Q: What does r2SCAN give for Ni5Zn4Ga (P4/m)?
A: The formation enthalpy is -0.28 eV/atom.

Task: estimate the PBEsol result for magnesium nitride (Mg₄N) (Pm3̄m).
Answer: formation enthalpy -0.24 eV/atom

Q: What does BLYP+D3 give for ordered In₀.₅Ga₀.₅Sb (P3m1)?
A: The formation enthalpy is -0.22 eV/atom.

Task: estimate the PBE result for lutetium yttrium tantalum oxide (LuYTa₂O₈) (P2).
Answer: formation enthalpy -3.29 eV/atom